When chalcopyrite-type CuPN$_{2}$ (element: Cu) is calculated with r2SCAN, harmonic, the 1D u$_{rms}$(Cu) at 298 K (r2SCAN) is 0.091 Å.